Calculated properties

| Formula | System | Functional | Remark | Isotropic ¹⁴N hfcc [MHz] | Dipolar hyperfine coupling T of ¹⁴N (A∥ = A_iso + 2T) [MHz] |
|---|---|---|---|---|---|
| w-aluminium nitride | (Li_{Al}–Ga_{Al}) defect complex, charge -1, spin 1/2, about Cs symmetry, nucleus: N with 3 Al at 1.88 to 1.89 Å and 1 Ga at 1.97 Å, 2.97 Å from the atom with the most spin | r2SCAN on HSE06 geometries | in a test radical the isotropic part was over 25% off the all-electron value | 4.25 | 2.64 |